Calculated properties

Compound  Functional  Remark  Result
Im-3m Mo(110) on Fm-3m SrO(100), fit 2  r2SCAN+rVV10  -  shortest distance across 2.00 Å; interface dipole 3.39 eV
monoclinic NbAs2 (001) contact to hexagonal ZnO (10-10)  r2SCAN+rVV10 with HSE06 band edges  this method failed a lab check: a barrier's change between two metals on one substrate  electron barrier -0.102 eV; hole barrier 2.62 eV
hexagonal Re (10-10) on top of hexagonal MnBi (10-11)  r2SCAN+rVV10  -  work of separation 2.97 J/m²; shortest distance across 2.52 Å; contact potential 1.29 eV
cubic TiN (100) on top of cubic Ca (100)  r2SCAN+rVV10  -  work of separation 0.901 J/m²; shortest distance across 2.51 Å; contact potential -0.0454 eV
amorphous Hf0.9Er0.1O1.95 on GaN  r2SCAN with hybrid band edges  a learned potential made the glass; 4f levels left out  hole barrier 1.10 eV
TaN (10-10) [P-62m] contact to monoclinic As2Te3 (100)  r2SCAN+rVV10 with HSE06 band edges  this method failed a lab check: a barrier's change between two metals on one substrate  electron barrier 0.0457 eV; hole barrier 0.619 eV
α-Co2Si (100) on top of monoclinic InTaO4 (010)  r2SCAN+rVV10  -  shortest distance across 1.82 Å; interface dipole -0.317 eV
body-centered cubic Li (110) on top of cubic CoGa (111), lattice match 3  r2SCAN+rVV10  -  work of separation 2.44 J/m²; shortest distance across 2.41 Å; contact potential -1.30 eV
Pm-3m ScPt(111) on P-3m1 Sm2O2S(0001)  r2SCAN+rVV10 with HSE06 band edges  this method failed a lab check: a barrier's change between two metals on one substrate; 4f levels left out  electron barrier 0.904 eV; hole barrier 3.03 eV
hexagonal LiO (10-12) with an orthorhombic LaOS (201) overlayer, lattice match 2  r2SCAN+rVV10 with HSE06 band edges  -  valence offset (film less substrate) 1.27 eV; conduction offset (film less substrate) -0.583 eV
hexagonal MoP (10-10) contact to m-LaVO4 (010)  r2SCAN+rVV10 with HSE06 band edges  this method failed a lab check: a barrier's change between two metals on one substrate  electron barrier 1.27 eV; hole barrier 3.85 eV
single-layer phosphorene contacted by In (101)  r2SCAN+rVV10 with HSE06 band edges  this method failed a lab check: a barrier's change between two contacts, against spectra  electron barrier 0.371 eV; hole barrier 1.15 eV
monoclinic CuAl (11-2) on top of tetragonal CuAlSe2 (101)  r2SCAN+rVV10  this method failed a lab check: work of separation  work of separation 1.29 J/m²
bixbyite Dy2O3 (110) on top of tetragonal InGaAs2 (100) [zincblende (110)], lattice match 2  r2SCAN+rVV10  -  work of separation 0.708 J/m²; shortest distance across 2.17 Å; interface dipole -1.67 eV
cubic Si (111) with a tetragonal CuGaSe2 (101) overlayer, lattice match 2  r2SCAN+rVV10 with HSE06 band edges  -  valence offset (film less substrate) -0.443 eV; conduction offset (film less substrate) -0.195 eV
bilayer with MoTe2 on top of Mo0.5W0.5S2  r2SCAN+rVV10 with HSE06 band edges  -  electron barrier from the lower sheet into the upper 0.241 eV
cubic NbRuSb (110) with a cubic ZnTe (110) overlayer  r2SCAN+rVV10 with HSE06 band edges  -  valence offset (film less substrate) -0.825 eV; conduction offset (film less substrate) 0.215 eV
tetragonal La2Pd2O5 (111) with a rhombohedral ZnCO3 (10-14) overlayer  r2SCAN+rVV10 with HSE06 band edges  -  valence offset (film less substrate) -1.68 eV; conduction offset (film less substrate) 1.30 eV
tetragonal W2B (101) contact to rhombohedral Bi2Se3 (0001)  r2SCAN+rVV10 with HSE06 band edges  this method failed a lab check: a barrier's change between two metals on one substrate  hole barrier 0.602 eV
hexagonal Sc5Ge3 (10-10) on top of tetragonal Pd4Se (100)  r2SCAN+rVV10  -  work of separation 4.11 J/m²; shortest distance across 2.43 Å; contact potential -1.89 eV
tetragonal Ag4SiO4 (101) with an orthorhombic Sn2S3 (001) overlayer  r2SCAN+rVV10 with HSE06 band edges  -  valence offset (film less substrate) 0.225 eV; conduction offset (film less substrate) -0.349 eV
trigonal BaMg2Bi2 (0001) with a rhombohedral NiTiO3 (0001) overlayer  r2SCAN+rVV10 with HSE06 band edges  -  valence offset (film less substrate) -3.20 eV; conduction offset (film less substrate) 0.392 eV
TiO2 (101) [I41/amd] on top of anosovite-type Ta3N5 (001)  r2SCAN+rVV10  -  work of separation 2.16 J/m²; shortest distance across 1.91 Å; interface dipole 1.63 eV
ZrO2 (110) (polar orthorhombic hafnia structure) covered by Zn (0001)  r2SCAN+rVV10 with HSE06 band edges  -  electron barrier 1.92 eV